DFT results

compound  system  method  result
entrance-channel complex of the gas-phase TiHF₃ + BH₃ → TiH₂F₂ + BH₂F exchange reaction  singlet  ωB97X-D3(BJ)  molar entropy at 298 K and 1 bar referenced to the isolated reactants -156.0 J/(mol K); r_Ti–B (extra reactant–reactant bond) 2.14 Å; bond order (Mayer) of the additional Ti···B bonding interaction between the reactants 0.62; r_Ti–H (extra reactant–reactant bond) 1.99 Å; bond order (Mayer) of the additional Ti···H bonding interaction between the reactants 0.25; r_H–B (extra reactant–reactant bond) 1.25 Å
RhCl(PF₃)···SiHCl₃ precursor complex on the gas-phase oxidative-addition pathway to RhH(SiCl₃)Cl(PF₃)  triplet  ωB97X-D3(BJ)  molar entropy at 298 K and 1 bar referenced to the isolated reactants -154.1 J/(mol K); r_Rh–Cl (extra reactant–reactant bond) 2.73 Å; bond order (Mayer) of the additional Rh···Cl bonding interaction between the reactants 0.24; total Hirshfeld charge of the reactant 1 fragment -0.17 e; total spin population on the atoms of the first reactant 1.87
an intermediate of the gas-phase ligand exchange Ir(acac)(CO)2 + TiCl4 → IrCl(CO)2 + Ti(acac)Cl3  singlet, with both the old and the new bonds; acac: acetylacetonate  ωB97X-D3(BJ)  molar entropy at 298 K and 1 bar referenced to the isolated reactants -178.9 J/(mol K); total Hirshfeld charge of the reactant 1 fragment 0.30 e
product complex of the gas-phase ligand exchange SiH2I2 + Al(N(CH3)2)3 → SiH2IN(CH3)2 + Al(N(CH3)2)2I  singlet  ωB97X-D3(BJ)  molar entropy at 298 K and 1 bar referenced to the isolated reactants -200.3 J/(mol K); r_Si–N (extra reactant–reactant bond) 2.05 Å; bond order (Mayer) of the additional Si···N bonding interaction between the reactants 0.54; total Hirshfeld charge of the reactant 1 fragment -0.28 e